Computed values

Q: What does PBE+D3(BJ) give for ordered InSe0.5S0.5 [R3m, #160] (-0.75% (0001) biaxial strain)?
A: The frequency of the lowest Γ-point optical mode (negative values denote imaginary frequencies) is 42.25 cm⁻¹.

Q: What does GFN1-xTB (tight binding) give for W2MoVS8 [Pmm2, #25]?
A: The average DOS within approximately ±0.4 eV of the Fermi level is 0.385 states/eV per atom, the GH is 26.15 GPa, the Hill Young's modulus EH is 67.29 GPa and the Poisson's ratio (Voigt–Reuss–Hill average) is 0.287.

Task: estimate the PET-OMAD-S (machine-learned potential) result for ordered Ta0.5Nb0.5N [Pm, #6] (+2% (001) biaxial strain).
Answer: E_strained − E_unstrained 17.20 meV atom⁻¹ and mean in-plane stress (negative in compression) 12.69 GPa

Q: What does PET-MAD-S 1.6 (machine-learned potential) give for BeSnSi2P4 [I-4, #82] (under 4 GPa pressure)?
A: The volume per atom is 18.5 Å^3/atom.